First-principles data

formula; symmetry; system; functional; remark; result
Fe6CoPdNi2; P4mm; -; DFT-LDA; doubtful: it includes the strain energy of another functional's geometry; E_form 0.10 eV atom⁻¹
MoP; P-6m2; (11-20) surface, 6.5 Å film; DFT-LDA; doubtful: it includes the strain energy of another functional's geometry; surface energy 2.73 J/m2
Sn2GeSe6; P-31m; freestanding sheet, 1 monolayer; r²SCAN+rVV10; -; cleavage energy 0.27 J/m2
ordered In0.5Ga0.5S; Pmn21; -; HSE06@PBE; -; calculated band-gap energy 2.08 eV
RbLi2H3; P-3m1; (11-20) surface, 10.0 Å film; GGA-PBEsol; doubtful: it includes the strain energy of another functional's geometry; surface energy -0.11 J/m2
Sc2SnO5; Cmcm; (001) surface, 5.2-Å-thick slab; GGA-PBEsol; -; CBM depth below vacuum 1.91 eV
ordered Ga0.75Al0.25As; P3m1; neutral vacant Al site (Va_Al), 32-atom host supercell; GGA-PBE; doubtful: the moment doesn't fit the electron count, so bands are partly filled on this k-mesh; calculated gap between the highest occupied and lowest unoccupied levels 0.000 eV
aluminum niobate; Cmmm; (010) surface, 9.7-Å-thick slab; GGA-PBE; -; CBM depth below vacuum 5.68 eV